[LDA+U] CrAlO2Cl2 [Pmm2], uniaxial [010] strain of +3%, laterally clamped (remark: doubtful): orientationally averaged effective hole mass (harmonic average) = 1.302 m_e
[LDA] InGa2Al3Sb6 [Pm]: orientationally averaged effective hole mass (harmonic average) = 0.082 m_e
[PBEsol] ordered ZnS0.5Se0.5 [P3m1], +1% uniaxial strain parallel to [0001]: orientationally averaged effective hole mass (harmonic average) = 0.331 m_e, energy relative to the unstrained structure = 0.655 meV per atom, axial stress under uniaxial loading (tensile positive) = 1.123 GPa
[GLLB-SC] RbAgIn2Br8 [P-1], at 1 GPa (remark: doubtful): orientationally averaged effective hole mass (harmonic average) = 1.770 m_e